monoclinic K2AgAuTe2 in C2/m / GGA-PBEsol / E_form: -0.5 eV per atom
MgZn4Se4Te in R3m / rMS-RPBEl (remark: doubtful: it includes the strain energy of another functional's geometry) / E_form: -0.6 eV per atom
CoPtGeSi in Pmc21 / PET-OMat-S (machine-learned potential) / E_form: -0.5 eV per atom
tetragonal GdNiBi2 in P4/nmm / PET-OMat-S (machine-learned potential) / E_form: -0.5 eV per atom